Within LDA, InGaSe2 (indium gallium selenide) (space group P-1) (remark: doubtful: it includes the strain energy of another functional's geometry) is found to have a formation enthalpy of -0.4 eV atom⁻¹. CoScBN (space group P4/nmm) was studied in r2SCAN, where its cell volume per atom equals 10 Å^3/atom.